Computed values

When TbRbTe2 in R-3m, rhombohedral is calculated with DFT-HSE06 (remark: 4f levels left out), the calculated band-gap energy is 1.99 eV.
We ran phonons at Γ and the response to a field (r2SCAN) on CsK(ClO4)2 in R-3m and found that its ħω_po is 14 meV.
When Re2N in P63/mmc (gap: HSE06, wavelength: 365, period: 100, width: 30, height: 125) is calculated with r2SCAN, with independent particles, the film refractive index at 365 nm is 3.91 and the film extinction coefficient at 365 nm is 2.45.
We ran r2SCAN+U on La4NaS5 in I4/m, tetragonal and found that its mass density is 4.86 g/cm3, its energy above the convex hull of competing phases is 15 meV atom⁻¹ and its total density of states (TDOS) at E_F is 0.38 per eV per atom.
When PbZrO4 in P2/c is calculated with DFT-HSE06, the calculated band-gap energy is 3.34 eV.
We ran r2SCAN, with independent particles on Ba7Sn3O2 in Cmmm and found that its film extinction coefficient at 193 nm is 1.20 and its film refractive index at 193 nm is 0.92.
We ran DFT-r2SCAN on Mn2Fe3Al4 in P-3m1 and found that its heat of formation is -0.23 eV atom⁻¹.
We ran DFT-r2SCAN on Pd2BiLiO4 in P4/nmm, tetragonal and found that its lattice thermal conductivity along the a axis at 300 K from the Boltzmann transport equation with r2SCAN is 16.01 W/(m·K), its phonon thermal conductivity along b at 300 K from r²SCAN Boltzmann transport calculations is 16.01 W/(m·K), its c-axis phonon thermal conductivity κ_ph at T = 300 K (Boltzmann transport equation, r²SCAN meta-GGA) is 7.16 W/(m·K), its phonon mean free path at 50% cumulative lattice thermal conductivity at 300 K (BTE, r2SCAN) is 104.9 nm, its average LTC at 300 K excluding isotope scattering, from r2SCAN Boltzmann transport calculations is 13.59 W/(m·K) and its τ_4ph⁻¹/τ_tot⁻¹ for heat-carrying modes (r2SCAN-BTE, T = 300 K) is 5.1 %.
When SbAs3Te6 in Cm is calculated with HSEsol, the calculated band-gap energy is 0.64 eV.
We ran AMSET without the carriers' screening of phonons (r2SCAN's bands fitted to HSE06's, with spin-orbit coupling) on Zn3In2Te6 in R3 and found that its μ_h (AMSET, 900 K) is 15 cm²/Vs, its maximum p-type power factor at 900 K from AMSET is 13.7 μW/(cm K²), its AMSET thermopower at 900 K for 10¹⁹ cm⁻³ hole doping is 429 uV/K, its ZT_max (p-type, T = 900 K, κ_ph assumed) is 0.81, its AMSET hole mobility along the second-best axis at 900 K is 15 cm²/Vs and its Fröhlich scattering rate for holes in the pristine material at 900 K is 154.0 per ps.
When Ge3N4 in P31c, trigonal is calculated with an optimally tuned hybrid (PBE-based, with a spin-orbit correction), the min. direct gap minus E_g (optimally tuned hybrid DFT) is 0.05 eV.
When wurtzite BP is calculated with DFT-HSE06, the calculated band-gap energy is 1.70 eV. Experiment gives BP (F-43m) a band gap of 2.1 eV.
We ran the Boltzmann equation for a metal (on r2SCAN's electron-phonon coupling, with PBEsol's spin-orbit correction) on ScTaC in R-3m (spin-orbit: if heavy) and found that its phonon-limited electrical resistivity at 300 K is 26.94 μΩ·cm, its lowest principal value of ρ_e-ph at 300 K from r2SCAN with any correction for spin-orbit interaction is 18.99 μΩ·cm, its resistivity anisotropy ρ_max/ρ_min (r2SCAN, with any spin-orbit correction) is 8.74, its electron MFP at 300 K (r²SCAN, incl. SOC correction if any) is 7.6 nm, its τ_Drude (300 K, r2SCAN, SOC-corrected where applicable) is 16.2 fs and its r2SCAN square-wire resistivity ρ (w = 8 nm, T = 300 K, any SOC correction included) is 31.2 μΩ·cm.
When In2CdGeN4 in I-42m, tetragonal is calculated with derived from AMSET without the carriers' screening of phonons (r2SCAN's bands fitted to HSE06's, with spin-orbit coupling), and from the phonons' Boltzmann equation (r2SCAN+rVV10), the n-type zT_max at 600 K with κ_lat extrapolated from 300 K is 0.0173.
When CsPN2 in C2/c, monoclinic is calculated with DFT-r2SCAN, the compression modulus is 41 GPa.
We ran r2SCAN+rVV10 on ZnCu2GeSe2S2 in Pmn21, orthorhombic and found that its cell volume per atom is 19.9 Å³ per atom.
When GaPdTm in Pnma, orthorhombic is calculated with DFT-r2SCAN, the cell volume per atom is 18.8 Å³ per atom.
When CaBe2Ge2-type Pd2SrSb2 is calculated with Meep, on r2SCAN, the extinction ratio of the wire grid at 365 nm is 20.5 dB and the wire grid polarizer transmission (365 nm) is 66 %.
We ran Boltzmann equation in r2SCAN on ZnAs2 in P21/c, monoclinic and found that its relative coherence contribution to the lattice thermal conductivity at 300 K (BTE, r2SCAN) is 2.00 %, its κ_L,max/κ_L,min at 300 K (r2SCAN, BTE) is 1.31, its lowest principal lattice thermal conductivity at 300 K from the phonon Boltzmann equation with r2SCAN force constants is 9.36 W/(m·K), its mean relative spectral width of the phonon modes at 300 K from Boltzmann transport theory at the r²SCAN level is 1.00 % and its Tr(κ_L)/3 (r2SCAN, T = 300 K) is 10.42 W/(m·K).
When Y2RuO6 in P21/c is calculated with DFT-HSE06, the calculated band-gap energy is 1.25 eV.
We ran DFT-r2SCAN on ZrVO4 in P2/c and found that its compression modulus is 236 GPa.
We ran optB88-vdW on Ti2C in Fd-3m, cubic and found that its cell volume per atom is 13.3 Å³ per atom.
We ran r2SCAN+rVV10 on BaCaBi in P4/nmm and found that its mass density is 5.53 g/cm3, its energy above the convex hull of competing phases is 70 meV atom⁻¹, its atomisation energy per atom is 3.31 eV atom⁻¹ and its total density of states (TDOS) at E_F is 0.33 per eV per atom.
When the (001) surface of RbTlHfSe3 in P21/m is calculated with r2SCAN+rVV10, the γ_surf is 0.20 J/m2.